compound, symmetry, system, theory, energy relative to the unstrained cell [meV/atom], "uniaxial stress, positive in tension [GPa]"
CdHg5Te6, P3m1, -1.6% uniaxial strain along [0001], DFT (LDA), 1.384, -0.830